First-principles data

compound; symmetry; method; result
triclinic Cu3(P2O7)2; P-1, No. 2; r²SCAN; "hole mass (at 3° from [10−1]) 5.4 m_e; hole mass (at 8° from the normal to the ac plane) 27 m_e"
Ra2(NO3)(OH)3; P-62m; r²SCAN; "hole mass (in the ab plane) 1.8 m_e; hole mass (along c) 0.84 m_e"
monoclinic K3In2RhO6; C2/m, No. 12; r²SCAN; "hole mass (along b) 5.0 m_e; hole mass (at 6° from the normal to the bc plane) 6.0 m_e; hole mass (at 6° from c) 13 m_e"
tetragonal K2MgSnS4; I-4, No. 82; r²SCAN+rVV10; "hole mass (in the ab plane) 1.8 m_e; hole mass (along c) 0.76 m_e"
triclinic Mn3S4; P-1, No. 2; r²SCAN; "hole mass (at 18° from the normal to the ab plane) 0.61 m_e; hole mass (at 11° from [1−10]) 1.4 m_e; hole mass (at 26° from a) 3.5 m_e"
monoclinic Rb2TlFeF6; P21/c, No. 14; r²SCAN+U; "hole mass (along b) 1.4 m_e; hole mass (at 2° from c) 1.4 m_e; hole mass (at 2° from the normal to the bc plane) 1.7 m_e"
rhombohedral NiGa2SnO6; R3, No. 146; r²SCAN+U; "hole mass (in the ab plane) 5.7 m_e; hole mass (along c) 32 m_e"
triclinic La3GdN4; P1, No. 1; r²SCAN; "hole mass (along [1−10]) 0.34 m_e; hole mass (at 5° from [110]) 2.0 m_e; hole mass (at 5° from the normal to the ab plane) 2.9 m_e"
KVO(AsO4); Pna21; r²SCAN+U; "hole mass (along c) 12 m_e; hole mass (along a) 18 m_e; hole mass (along b) 29 m_e"
monoclinic K2NaHgF6; P21/c, No. 14; r²SCAN; "hole mass (along b) 9.3 m_e; hole mass (along a) 11 m_e"
orthorhombic Bi2BrF5; Immm, No. 71; r²SCAN; "hole mass (along b) 4.7 m_e; hole mass (along c) 8.2 m_e; hole mass (along a) 9.6 m_e"
monoclinic CaSnS2; P21/m, No. 11; r²SCAN+rVV10; "hole mass (along b) 0.11 m_e; hole mass (along a) 0.13 m_e; hole mass (normal to the ab plane) 13 m_e"
tetragonal Ag2InGaTe4; I-42m, No. 121; r²SCAN+rVV10; "hole mass (in the ab plane) 0.42 m_e; hole mass (along c) 0.50 m_e"
triclinic C15H12CoN6O3; P-1, No. 2; r²SCAN+rVV10; "hole mass (at 9° from [1−1−1]) 1.3 m_e; hole mass (at 15° from [1−11]) 3.5 m_e; hole mass (at 13° from [110]) 20 m_e"
CsAgTiCl6; P312; r²SCAN+rVV10; hole mass (in the ab plane) 9.2 m_e
tetragonal RbK2TaSe4; I-42m, No. 121; r²SCAN+rVV10; "hole mass (in the ab plane) 1.3 m_e; hole mass (along c) 1.3 m_e"